Within LDA, vacancy-compensated Y-doped Pca2₁ ZrO$_2$, Y on 6.25% of cation sites and vacancies on 1.56% of O sites (one Zr$_{30}$Y$_2$O$_{63}$ quasi-random supercell as a single-domain (111) film, equibiaxial strain of +1%, Voigt axes set with 1 on the long axis and 3 on the polarization vector counted from the fluorite structure) (remark: not checked against measurements) is found to have an elastic constant C11 of 357 GPa, an elastic constant C22 of 378 GPa, an elastic constant C33 of 371 GPa, an elastic constant C23 of 128 GPa, an elastic constant C13 of 118 GPa and an elastic constant C12 of 148 GPa. Within LAK on r2SCAN geometries, a Zn atom (bonded to 5 O; 3.07 Å from the defect) at an O vacancy (charge +2; the missing O was bonded to 1 In and 3 Zn; nearest metals Zn at 2.4 Å, Zn at 2.4 Å, Zn at 2.4 Å, In at 2.6 Å and Zn at 3.1 Å) in amorphous indium gallium zinc oxide with an atomic ratio of In:Ga:Zn = 1:1:4 (remark: such values missed their lab check; a learned potential made the glass; includes a lasting rearrangement of the glass) is found to have a quadrupole coupling C_Q of ⁶⁷Zn of 23.8 MHz. Within LAK + Landauer transport, the Al-terminated θ-CuAl2(110) / 7 atomic planes of N-terminated rock-salt TiN(111) / Al-terminated θ-CuAl2(110) junction (written from the bottom layer up, lattice-matched with 7:19:7 surface cells, strains up to 1.8%, close-packed rows misoriented by 10° at the lower interface and 10° at the upper) (remark: the same calculation in r2SCAN missed its lab check on sharp joins of pure metals; an idealized interface; may not be converged; a layer is distorted or partly rebuilt; a lower structure may exist) is found to have a specific resistance of 6.60 fΩ m², a mean electron reflection probability of 85.4 % and a Landauer conductance per area of 0.1295 ×10¹⁵ S/m². Within rev-vdW-DF2, the reaction MoO2Br2* → MoOBr2* + O* on Mo(110) precovered with 8.0 O per nm² (1.12 nm² cell) (remark: the barrier may be far too high, as the path may not begin at the reactant's lowest pose; the saddle has no imaginary mode on a rigid slab; the layer rearranges into a higher form than its reference, and a lower one may exist) is found to have a Mo-O distance in the transition state (breaking bond) of 2.88 Å, a net Bader charge on the adsorbate in the transition state of -2.22 e and a zero-point correction to the forward barrier of -0.02 eV. The $\mathrm{Zr_{Ga}}$ defect in ZnInGaO$_4$ (IGZO) (space group No. 160) (ordered approximant, net defect charge +1 e, 1×10²⁶ defects/m³, e-ph scattering omitted) was studied in PBEsol (partly with r2SCAN force constants) + T-matrix and Boltzmann transport (remark: the same calculation in r2SCAN missed its lab check on dopants that give free carriers; the defect's scattering is probably a little low; the real, disordered material conducts heat much less well), where its mean phonon-defect scattering rate (0.5 THz) equals 0.0058 ns⁻¹, its mean phonon-defect scattering rate (1 THz) equals 0.096 ns⁻¹, its mean phonon-defect scattering rate (1.5 THz) equals 0.55 ns⁻¹, its mean phonon-defect scattering rate (2 THz) equals 2.3 ns⁻¹, its mean phonon-defect scattering rate (3 THz) equals 29 ns⁻¹ and its mean phonon-defect scattering rate (4 THz) equals 41 ns⁻¹. the gas-phase oxygen transfer Ru(C2H5)Cp(CO) + N2O → RuO(C2H5)Cp(CO) + N2 was studied in ωB97M-V//ωB97X-D3(BJ) (remark: this method missed its lab check on activation energies; one step's saddle wasn't found in DFT), where its transition-state enthalpy at 298 K (relative to the separated reactants, triplet path, step 1 of 2) equals 168.7 kJ/mol. Within HSE06-D3(BJ) on r2SCAN+rVV10 geometries, a 5-layer stack of BN in Ab Bc Ca Ab Ca stacking (bottom-up stacking notation, uppercase anions) (remark: not checked against measurements) is found to have an electrostatic potential step (vacuum above minus below) of 235.6 mV and an out-of-plane 2D polarization (positive upward) of 2.086 pC/m. Within HSE06, Ca substituting for Al at the (01-12) twin boundary in corundum Al2O3 (q = -1, boundary area per solute 0.98 nm²) (remark: not checked against measurements; no finite-size charge correction) is found to have a segregation energy from a substitutional site in bulk Al2O3 (negative if bound) (most stable site) of -1.14 eV. SiH$_4$(ad) → SiH$_3$(ad) + H(ad) on Co/Si-terminated CoSi(100) precovered with 20.5 × 10¹⁴ Co atoms/cm² (cell cross-section 1.17 nm^2) was studied in optB88-vdW//rev-vdW-DF2 (remark: the same calculation in rev-vdW-DF2 missed its lab check on clean surfaces' barriers; the barrier may be too low, as DFT didn't follow the whole path), where its energy of the transition state relative to the gas-phase reactant equals -1.59 eV. Within PBE0-D3(BJ)//ωB97X-D3(BJ), the gas-phase dissociative ionization e⁻ + Si(NEt2)2 → Si(NEt2)⁺ + NEt2 + 2 e⁻ (remark: not checked against measurements) is found to have a thermochemical threshold energy at 0 K of 9.43 eV. the reaction TiCpCl* → Ti(Cp)* + Cl* on Si-terminated TiSi(210) (axes b < c < a) was studied in rev-vdW-DF2, where its Ti-Cl distance in the transition state (breaking bond) equals 3.59 Å, its magnitude of the transition state's imaginary frequency (rigid slab) equals 53 cm-1, its net Bader charge on the adsorbate in the transition state equals 0.06 e and its zero-point correction to the forward barrier equals -0.03 eV. an adlayer of IrCp on Al/Ir-terminated IrAl(110) (cell cross-section 1.02 nm^2) was studied in rev-vdW-DF2 (remark: not checked against measurements), where its mean formation energy per adsorbate (1.0 per nm², against Ir(s), CH4(g) and H2(g)) equals 5.40 eV, its mean formation energy per adsorbate (2.0 per nm², against Ir(s), CH4(g) and H2(g)) equals 5.51 eV, its mean formation energy per adsorbate (2.9 per nm², against Ir(s), CH4(g) and H2(g)) equals 5.53 eV and its mean formation energy per adsorbate (3.9 per nm², against Ir(s), CH4(g) and H2(g)) equals 5.60 eV. Within B2GP-PLYP-D3(BJ)//ωB97X-D3(BJ), the ionizing collision of an electron with a free SiFClI$_2$ molecule producing SiFClI + I⁺ + 2e (remark: not checked against measurements) is found to have a thermochemical threshold energy at 0 K of 13.33 eV. Te-substituted Si$_3$Ge (P-4m2, 2.08% of Ge atoms replaced, dopant density 2.5×10²⁰ cm⁻³) (non-SOC calculation, ordered alloy host at its undoped r2SCAN lattice constants, periodic neutral impurity array) was studied in r2SCAN (remark: not checked against measurements; the sampled k-points may miss some valleys), where its Fermi level above the conduction band edge (undoped host with as many electrons in jellium) equals 0.335 eV. Within HISS, the $\mathrm{Pd_{Si}}$ defect in elemental silicon-I (overall spin moment 0 μB when the defect charge is 0, 1 μB when it is -1) (remark: the spin is unsure; such values missed their lab check) is found to have a relaxation energy (charge 0, from the geometry of charge -1) of 0.17 eV, a Huang Rhys factor (charge 0, from the geometry of charge -1) of 9.2, an effective phonon energy (charge 0, along the 0/-1 configuration coordinate) of 18 meV, a relaxation energy (charge -1, from the geometry of charge 0) of 0.18 eV, a Huang Rhys factor (charge -1, from the geometry of charge 0) of 13 and an effective phonon energy (charge -1, along the 0/-1 configuration coordinate) of 13 meV. Within rev-vdW-DF2, cyclo[C(CHCH$_3$)CHCHCHCH](ads) + O(ads) → cyclo[C(CHCH$_2$)CHCHCHCH](ads) + OH(ads) on Rh(111) (remark: not checked against measurements) is found to have a reaction energy (each species adsorbed separately) of 0.14 eV.